Relaxed structures from a DFT study of Fe on Y's site in YAl3N4 (Cm)

They can include metastable forms and reference structures, such as a clean host or a free molecule. Learned potentials proposed many of the starting structures, and made any amorphous part.

A periodic cell (Al27FeN36Y8, charge +3, net moment 2 μB), relaxed in HSE06 with forces of up to 0.14 eV/Å left:
72
Lattice="0 -9.8123 0 9.1326 0 5.0285 -8.6343 -4.9061 5.0669" pbc="T T T"
Y 0.024 -3.179 0.023
N 0.071 -8.475 1.167
N 0.146 -4.929 1.246
N 0.087 -1.292 1.195
Al 1.889 -8.259 2.055
Al 1.843 -4.912 2.057
Al 1.909 -1.56 2.066
Al -1.397 -11.359 2.432
Al -1.397 -8.223 2.428
Al -1.338 -4.916 2.371
N -1.179 -3.23 3.315
N -1.187 -6.564 3.35
N 4.699 -4.931 3.434
N -1.237 -9.795 3.454
N 4.799 -8.207 3.479
N 4.749 -1.633 3.504
N 1.298 -8.191 3.871
N 1.321 -4.908 3.927
N 1.307 -1.617 3.887
N -4.651 -9.815 3.962
N -4.67 -6.52 3.987
N -4.598 -3.313 4.028
Al 0.392 -9.802 4.446
Al 0.419 -6.549 4.405
Al 0.424 -3.262 4.37
Al -5.465 -11.473 4.485
Al -5.538 -8.178 4.48
Al 6.38 -8.116 4.536
Al 6.347 -4.914 4.457
Al 6.352 -1.7 4.532
Al -5.541 -4.912 4.573
Y -8.529 -11.523 5.034
Y 3.22 -8.102 5.017
Y -2.683 -6.55 5.029
Fe 9.098 0 5.01
Y 3.204 -11.424 5.073
Y -2.727 -9.819 5.069
Y 3.228 -4.814 5.06
Y -2.612 -3.309 5.063
N 3.327 -9.753 6.342
N -2.57 -11.48 6.389
N -2.584 -8.165 6.394
N 3.291 -6.451 6.405
N -5.879 -11.494 6.489
N 0.094 -9.818 6.485
N 5.998 -8.154 6.503
N -5.878 -8.143 6.515
N 0.116 -6.568 6.479
N -2.498 -4.946 6.456
N 5.984 -4.891 6.487
N 0.091 -3.291 6.47
N 5.99 -1.626 6.509
N -5.74 -4.908 6.563
N 3.298 -3.241 6.558
Al -0.868 -11.441 7.131
Al 5.022 -9.78 7.125
Al -0.87 -8.185 7.135
Al 5.016 -6.506 7.144
Al -0.775 -4.948 7.115
Al 5.111 -3.28 7.205
Al 1.846 -9.772 7.448
Al -4.023 -11.483 7.519
Al -4.04 -8.167 7.522
Al 1.811 -6.574 7.507
Al -3.987 -4.918 7.544
Al 1.715 -3.338 7.524
N 2.059 -11.486 8.378
N 1.962 -8.197 8.492
N 1.764 -4.923 8.675
N -1.345 -11.435 9.032
N -1.391 -8.19 9.027
N -1.15 -4.916 9.126

A periodic cell (Al27FeN36Y8, charge +2, net moment 3 μB), relaxed in HSE06 with forces of up to 0.18 eV/Å left:
72
Lattice="0 -9.8123 0 9.1326 0 5.0285 -8.6343 -4.9061 5.0669" pbc="T T T"
N 0.099 -8.501 1.195
N 0.1 -1.308 1.197
N 0.141 -4.904 1.261
Al 1.901 -8.254 2.065
Al 1.835 -4.903 2.061
Al 1.902 -1.555 2.065
Al -1.396 -11.373 2.429
Al -1.396 -8.25 2.427
Al -1.343 -4.904 2.38
N -1.188 -6.58 3.337
N -1.185 -3.229 3.341
N 4.719 -4.907 3.421
N -1.239 -9.811 3.461
N 4.779 -8.197 3.487
N 4.779 -1.616 3.484
N 1.297 -8.193 3.882
N 1.289 -4.906 3.921
N 1.296 -1.615 3.883
N -4.65 -9.81 3.973
N -4.653 -6.508 4.001
N -4.654 -3.299 4.002
Al 0.416 -6.551 4.398
Al 0.421 -3.258 4.399
Al -5.533 -11.452 4.481
Al 0.391 -9.81 4.457
Al -5.533 -8.169 4.479
Al 6.371 -8.126 4.521
Al 6.344 -4.904 4.457
Al 6.37 -1.683 4.52
Al -5.553 -4.905 4.57
Y 3.211 -8.162 5.049
Y -2.663 -6.525 5.035
Y 3.211 -4.899 5.036
Y -2.664 -3.292 5.035
Y 3.213 -1.657 5.046
Y -8.604 -11.53 5.082
Y -2.73 -9.812 5.075
Y -8.603 -8.092 5.081
N -2.57 -11.481 6.383
N 3.322 -9.815 6.366
N -2.571 -8.147 6.385
N 3.31 -6.515 6.425
N -2.481 -4.908 6.446
N 3.311 -3.294 6.43
N -5.871 -11.484 6.518
N 0.091 -9.812 6.487
N 6.003 -8.175 6.499
N -5.872 -8.136 6.515
N 0.122 -6.553 6.473
N 6 -4.905 6.493
N 0.123 -3.258 6.475
N 6.003 -1.634 6.497
N -5.725 -4.904 6.568
Al -0.857 -11.446 7.132
Al 5.018 -9.81 7.129
Al -0.857 -8.178 7.13
Al 5.031 -6.517 7.148
Al -0.742 -4.905 7.101
Al 5.032 -3.293 7.15
Al 1.82 -13.054 7.511
Al -4.022 -11.471 7.525
Al 1.85 -9.814 7.496
Al -4.024 -8.155 7.526
Al 1.821 -6.571 7.509
Al -3.974 -4.906 7.545
N 1.97 -11.439 8.494
N 1.97 -8.187 8.492
N 1.775 -4.908 8.661
N -1.382 -11.436 9.02
N -1.381 -8.184 9.02
N -1.145 -4.904 9.096
Fe 0.489 -4.907 10.065
